Calculated properties

[GGA-PBEsol] rock-salt niobium(IV) carbide, P = 5 GPa: density of states within about 0.2 eV of the Fermi level = 0.354 states/eV per atom, mean Fermi velocity = 8.268 10⁵ m/s, Drude plasma energy (mean over directions) = 7.665 eV, resistivity times mean free path, ρλ (mean over directions) = 6.994 10⁻¹⁶ Ω m²
[GGA-PBEsol] LaAuGe (P6₃mc, No. 186), P = 2 GPa (remark: doubtful): density of states within about 0.2 eV of the Fermi level = 0.157 states/eV per atom
[optB88-vdW] BaBi3 (Pm-3m) (remark: doubtful): density of states within about 0.2 eV of the Fermi level = 0.593 states/eV per atom, mean Fermi velocity = 7.836 10⁵ m/s
[r²SCAN] AgAl₃ (P3̄m1, No. 164): density of states within about 0.2 eV of the Fermi level = 0.323 states/eV per atom, mean Fermi velocity = 11.04 10⁵ m/s